Calculated properties

Calculations on La<sub>2</sub>OTeS (space group Ima2, no. 46) with MACE-MPA-0 (machine-learned potential) yield a formation energy from the elements of -2.48 eV per atom.
With PET-MAD-S 1.6 (machine-learned potential), we obtain for SnGe5N8 (space group F-43m) a formation energy from the elements of -0.02 eV per atom.
With PBEsol, we obtain for AlYPd<sub>2</sub> (space group P4/mmm, no. 123) a formation energy from the elements of -0.82 eV per atom.
With r2SCAN, we obtain for Ca<sub>6</sub>SeTe<sub>3</sub>S<sub>2</sub> (space group C2, no. 5) (remark: doubtful: it includes the strain energy of another functional's geometry) a formation energy from the elements of -2.10 eV per atom.
With SevenNet-0 (machine-learned potential), we obtain for TiP-type zirconium monoarsenide (initial space group P63/mmc) a formation energy from the elements of -1.14 eV per atom.
With r2SCAN, we obtain for ordered CsNaSe<sub>0.5</sub>Te<sub>0.5</sub> (space group P4mm, no. 99) a formation energy from the elements of -1.27 eV per atom.
Calculations on VSn<sub>2</sub>I<sub>6</sub> (space group C2/m, no. 12) with r²SCAN+rVV10 yield a formation energy from the elements of -0.88 eV per atom.
With r2SCAN, we obtain for Rb<sub>3</sub>InP<sub>2</sub> (space group Ibam, no. 72) a formation energy from the elements of -0.50 eV per atom.